Computed values

| Crystal | Symmetry | System | Theory | Remark | Result |
|---|---|---|---|---|---|
| wurtzite GaN | P63mc | Ba-for-Ga substitution, charge -1, no free-carrier scattering, averaged over directions | PBEsol (partly with r²SCAN force constants) + T-matrix and Boltzmann transport | the same calculation in r2SCAN missed its lab check on dopants that give free carriers; the defect's scattering is probably a little low; from a small supercell, whose images affect the defect strongly | concentration of defects at which the phonon thermal conductivity at 300 K falls by 10% 1.9e+18 cm^-3; concentration of defects at which the phonon thermal conductivity at 300 K falls by 50% 4.1e+19 cm^-3 |
| amorphous SiO2 with 4.1 OH groups/nm² | - | N atom (in C6H20AlN3; bonded to H, 2 C and Al; donating an H bond to O) of reacted Al(NMe2)3 (turned into C6H20AlN3 (with H2 from the slab, on O)), coverage 0.69 per nm² | HSE06 ΔSCF on r²SCAN+rVV10 geometries | its lab check passed, but had no case like this; one small patch, and a learned potential made the glass; the surface is metastable, as it has a lower form; other products may be lower | N 1s core ionization energy (relative to the vacuum level of the surface with no adsorbate, calibrated using one experimental peak) 406.16 eV |
| amorphous InGaZnO4 (a-InGaZnO4) | - | Ga atom (bonded to 4 O; 2.84 Å from the defect) at an O vacancy (charge 0; the missing O was bonded to 2 Ga and 1 Zn; nearest metals Ga at 1.1 Å, Zn at 2.1 Å, Ga at 2.8 Å, Ga at 3.0 Å and Ga at 3.2 Å) | LAK on r²SCAN geometries | such values missed their lab check; a learned potential made the glass | ⁷¹Ga quadrupolar coupling constant C_Q 29.7 MHz |
| gas-phase reaction Ru(EtCp)Me(CO)2 → Ru(EtCp)(CO)2 + Me | - | - | a collision-limit estimate on CCSD(T)//PBE0-D3(BJ) | not checked against measurements | upper bound on log10(k∞/s⁻¹) at 200 °C -7.7; upper bound on log10(k∞/s⁻¹) at 300 °C -3.1; upper bound on log10(k∞/s⁻¹) at 400 °C 0.1 |
| a-HfO2 surface, F surface density 6.7 nm⁻² | - | reaction HfBr3* + F* + HBr(g) → HfBr4* + HF(g) at a top Hf atom (originally bonded to 5 F and 1 O), 1.19 nm² cell | RPBE//r²SCAN+rVV10 | not checked against measurements; a state may be metastable; one patch of a glass that a learned potential made; the surface is metastable, as it has a lower form | reaction energy for uptake of the ligand 0.24 eV |
| N-decorated Σ19 (116)/[1-10] STGB in BCC Mo | - | interstitial, 3.27 solute atoms per nm² | r²SCAN | - | nearest-neighbor N-Mo distance (shortest) 2.14 Å; Bader-analysis charge state of the nitrogen solute (negative = electrons gained) -1.52 e; increase in normal expansion over the pure, solute-free grain boundary 0.02 Å |
| amorphous Al2O3 with 7.2 OH/nm² | - | reaction O-H* + MoCl5 → O-MoCl4* + HCl at a full inhibitor layer of isopropanol (bound by iPrOH + OH* → C3H7O* + H2O; 3.6 per nm²), less one molecule per cell,, 1.11 nm² cell, gas at 10 Pa | transition-state theory on optB88-vdW//r²SCAN+rVV10 | not checked against measurements; one patch of a glass that a learned potential made; the slab has a lower form; with estimated vibrations | base-10 logarithm of the unimolecular rate constant from the adsorbed state in s⁻¹ at 400 °C 7.6 |
| gas-phase reaction Al(CH3CH(CH3)O)(CH3)2 + SiH3NHSiH3 → Al(N(SiH3)2)(CH3)2 + CH3CH(CH3)OH | - | second reactant: a molecular model of an imide bridge; surface modeled: silicon nitride | PW6B95-D3(BJ)//ωB97X-D3(BJ) | not checked against measurements; the saddle lies below the separated products | enthalpy of the singlet transition state relative to the separated reactants at 298 K -29.9 kJ/mol |
| the reaction SiI* → I* + Si* on Si-terminated TaSi2(10-12) | - | - | harmonic transition-state theory on rev-vdW-DF2 | this method missed its lab check on barriers; the saddle is mainly another motion than the bond's breaking | log10 of the forward rate constant in s⁻¹ at 200 °C 7.6; log10 of the forward rate constant in s⁻¹ at 300 °C 8.4; log10 of the forward rate constant in s⁻¹ at 400 °C 9.0 |
| bare NiAl(110) | - | C atom (bonded to 3 H and N; C-N 1.45 Å; one of 2 alike) of intact adsorbed Ti(NMe2)4, coverage 1.08 per nm² | r²SCAN on r²SCAN+rVV10 geometries | the hole is probably overscreened in this small cell; a charge-transfer final state, so the main line may lie higher | Bader charge on core-ionised C, counting the hole's positive charge -0.77 e; Bader electron gain ΔN of the adsorbate in response to core ionization (overestimates the transferred charge) 0.77 |
| MeSH adsorbed on bare Ru(0001) | - | coverage 0.99 per nm², reacted: split into CH3S (on Ru) and H (on Ru), 1 S-H bond opened | vdW-DF2 | the same calculation in r2SCAN+rVV10 missed its lab check; other products may be lower | adsorption energy of the reacted state relative to the gas-phase molecule (negative if exothermic) -1.92 eV |
| Si | Fd-3m | O_i at the undissociated 60° dislocation core, Burgers vector 1/2⟨110⟩, line along ⟨110⟩, glide plane (111), core structure: glide set, with a 5/7 ring and its core atoms paired along the line, one defect per 15.4 Å of line | r²SCAN | this method missed its lab check; the clean dislocation would itself be charged | binding energy to the dislocation in charge state 0 (positive = attractive) 1.44 eV |
| zinc blende AlN doped with 4.17% Y on the cation sites | - | stress-free, one quasi-random Al46Y2N48 cell | HSE06 on r²SCAN+rVV10 geometries | this method missed its lab check | computed electronic band gap (counting any defect levels) 4.36 eV |
| the reaction CH2OH* → CH2* + OH* on Ni/Si-terminated NiSi(111) | - | - | optB88-vdW//rev-vdW-DF2 | not checked against measurements | ΔE of reaction with adsorbates at infinite separation -1.65 eV |
| the aqueous cleavage of the B-N bond of B(OH)2-NHB(NH2)2 (a cluster model of boron nitride) by H3PO4 | - | 3 further explicit waters, etchant at 1 mol/L, associative path | PBE0-D3(BJ)/SMD//B3LYP-D4 | this method missed its lab check | relative Gibbs energy of the post-reaction complex (25 °C, separated reactants as zero) -31.5 kJ/mol |
| gaseous SiMe2Cl | - | name: chlorodimethylsilicon | ωB97X-D3(BJ) | - | Hirshfeld atomic charge of Si 0.29 e; Hirshfeld partial charge on each Me ligand -0.07 e; Hirshfeld atomic charge of Cl -0.15 e; net Hirshfeld spin population at the Si site 0.72; spin population (Hirshfeld) of each Me ligand 0.1; net Hirshfeld spin population at the Cl site 0.09 |
| H2S adsorbed on hydroxylated monoclinic ZrO2(001), with 7.5 bridging OH per nm² | - | coverage 0.93 per nm², intact | r²SCAN+rVV10 | - | net Bader charge of the adsorbate 0.06 e; vacuum level shift upon adsorption -0.37 eV |
| gas-phase reaction C6H5NH2 + cyclo[OSiH2OSiH2] → C6H5NHSiH2OSiH2OH | - | second reactant: a molecular model of a siloxane ring of two Si; surface modeled: silica | transition-state theory with Eckart tunneling on r²SCAN-D4//ωB97X-D3(BJ) | not checked against measurements | log10 of the high-pressure-limit rate constant (cm³ molecule⁻¹ s⁻¹) at 100 °C -20.8; log10 of the high-pressure-limit rate constant (cm³ molecule⁻¹ s⁻¹) at 200 °C -19.6; log10 of the high-pressure-limit rate constant (cm³ molecule⁻¹ s⁻¹) at 300 °C -18.9; log10 of the high-pressure-limit rate constant (cm³ molecule⁻¹ s⁻¹) at 400 °C -18.3 |
| the gas-phase reaction SnF4(AsH3) → SnF4 + AsH3 | - | - | a collision-limit estimate on ωB97M-V//PBE0-D3(BJ) | not checked against measurements; at the collision or kT/h limit | upper bound on log10(k∞/s⁻¹) at 400 °C 13.1 |
| tetragonal BaTiO3 | P4mm | interstitial N, with the pure elements as reservoirs | HSE | the perfect host is probably unstable at 0 K; a lower state may be missing; not checked against measurements | formation energy (EF = Eg/2) 4.22 eV; most stable charge state with the Fermi level at midgap 2 e; E_form at the VBM (q = +3) -0.45 eV; E_form at the VBM (q = +2) 0.85 eV; E_form at the VBM (q = 0) 4.67 eV; E_form at the VBM (q = -1) 7.08 eV |
| 4H-SiC | - | Zn-for-C substitution, 4H polytype, hexagonal (h) C site, charge +1, 3 unpaired electrons, no free-carrier scattering, 1e20 defects/cm³ | HSE06 (partly with r²SCAN force constants) + T-matrix and Boltzmann transport | the same calculation in r2SCAN missed its lab check on dopants that give free carriers; the defect's scattering is probably a little low; leaves out scattering by the defect's spin or reorientation; from a small supercell, whose images affect the defect strongly | in-plane (⊥ c) lattice thermal conductivity at 300 K 182 W m⁻¹ K⁻¹; lattice thermal conductivity along the c axis at 300 K 160 W m⁻¹ K⁻¹ |
| rock-salt Al0.83Sc0.17N doped with 2.08 at.% Gd (cation basis) | - | stress-free, one quasi-random Al39Sc8GdN48 cell | GGA-PBEsol | the same calculation in HSE06 missed its lab check; 4f levels left out | computed electronic band gap (counting any defect levels) 1.60 eV |
| Si dangling bond (three Si back-bonds) near the interface of SiO2 on Si0.75Ge0.25(001) coherently strained to Si | - | 0.8 Å into the Si0.75Ge0.25 from interface 2, total charge +1, reaction: Si-H + H on an anion → bare Si + H2 | HSE | one path at one site in one model; the H2 is bound to the site; the reactants have a lower arrangement; this method missed its lab check | forward activation energy 0.27 eV; reaction energy ΔEr (EFS − EIS) 0.01 eV |
| a-Si3N4 (4.3 NH2/nm², 4.3 NH/nm²) after the reaction N-H* + MoO2Br2 → N-MoO2Br* + HBr | - | reaction MoO2Br* + H2 → MoHOBr(OH)*, 1.16 nm² cell, gas at 10 Pa | transition-state theory on rev-vdW-DF2//r²SCAN+rVV10 | not checked against measurements; a lower path may exist; its edge-sharing tetrahedra may be unusually reactive; one patch of a glass that a learned potential made; the precursor's own reaction is doubtful; the slab has a lower form; with estimated vibrations | base-10 logarithm of the unimolecular rate constant from the adsorbed state in s⁻¹ at 250 °C -9.1 |
| CsCl-type CaHg | Pm-3m | r2SCAN structure | HSE06 + Boltzmann transport with a constant relaxation time | the same calculation in r2SCAN missed its lab check on Hall coefficients for a constant mean free path; the mean Hall coefficient's sign depends on the scattering that is assumed | low-field ordinary Hall constant at 295 K (positive if hole-like) -0.159 ×10⁻¹⁰ m³/C |
| Ir(111) (clean surface) | - | surface Ir atom (bonded to 9 Ir, and to Cl of the adsorbate; level with the adsorbate-free surface's top heavy atom; one of 4 alike) beside reacted GaCl3 (split into Cl2Ga (on Ir) and Cl (on Ir)), coverage 0.98 per nm² | r²SCAN ΔSCF on r²SCAN+rVV10 geometries | its lab check passed, but had no case like this; other products may be lower | binding energy of the Ir 4f7/2 photoemission line (zero at the Fermi level, calibrated using one measured line) 60.47 eV; Ir 4f7/2 CLS relative to the substrate component -0.34 eV; initial-state contribution to the Ir 4f7/2 core-level shift relative to the substrate peak -0.33 eV; final-state contribution to the Ir 4f7/2 core-level shift relative to the substrate peak -0.01 eV |
| polar orthorhombic (Pca21) ZrO2 with Ta on 3.12% of the cation sites and N on 1.56% of the anion sites | - | stress-free, one quasi-random Zr31TaO63N cell, uniform polarization reversal with the polar and spacer layers swapping roles | HSE06 on r²SCAN+rVV10 geometries | not checked against measurements; the band's highest image may be no saddle; may be too low, as this method's own top may lie elsewhere; another path to the same state is lower | ferroelectric switching barrier 41.0 meV per formula unit |
| CHCHC* fragmentation step giving CHC* + CH* on an Rh(211) slab | - | - | optB88-vdW//rev-vdW-DF2 | the same calculation in rev-vdW-DF2 missed its lab check | forward activation barrier from the adsorbed reactant 1.28 eV |
| the gas-phase ligand exchange Ru(C2H5)Cp(CO)2 + AlI3 → RuCpI(CO)2 + Al(C2H5)I2 | - | - | r²SCAN-D4//ωB97X-D3(BJ) | not checked against measurements | enthalpy of reaction at 298 K 4.4 kJ/mol |
| Si-terminated fluorite CoSi2(111) / 4 atomic planes of bcc W(110) / Si-terminated fluorite CoSi2(111) junction | - | listed from the bottom up, matched at 8:15:8 surface cells, strained by up to 3.4%, each crystal's close-packed rows turned from the last one's by 5° then 5°, the two leads aligned | r²SCAN + Landauer transport | this method missed its lab check on sharp joins of pure metals; an idealized interface | areal resistance 3.26 fΩ m²; mean probability of electron backscattering at the interface 72.6 %; area-normalized Landauer conductance 0.2229 ×10¹⁵ S/m² |
| amorphous In-Ga-Zn oxide (In:Ga:Zn = 1:1:4) | - | Ga atom (neighbours O at 1.83, 1.83 and 1.87 Å; nearest metal Zn at 2.88 Å; 1.66 Å from the defect) with the most spin in its sphere at an O vacancy (charge +1; the missing O was bonded to 1 Ga and 2 Zn; nearest metals Ga at 1.7 Å, Zn at 1.9 Å, Zn at 2.8 Å, Ga at 3.3 Å and Zn at 3.4 Å) | LAK on r²SCAN geometries | a learned potential made the glass; this form is never the stable one in HSE06 | local s spin magnetization inside the PAW sphere 0.067 electrons; p component of the local spin magnetization in the PAW sphere 0.090 electrons; spin-up minus spin-down d occupation in the atom's PAW sphere 0.009 electrons |
| aqueous Si–O hydrolysis (cluster: SiF3-OSiH3, model for: SiO2, reagent: H2O, assisting species: HF) | - | 3 further explicit waters, etchant at 1 mol/L, associative path | PBE0-D3(BJ)/SMD//B3LYP-D4 | this method missed its lab check; the change with temperature is unreliable | decadic logarithm of the Eyring–Polanyi rate per bond in s⁻¹ at 80 °C with etchant at 1 mol dm⁻³ 4.5 |